Computed values

Calculations on the (101) surface of Cr$_5$O$_{16}$P$_4$ in P$\bar{1}$, no. 2 with r²SCAN+U+rVV10 (remark: may be polar) yield a γ$_{surf}$ of 0.97 J/m^2.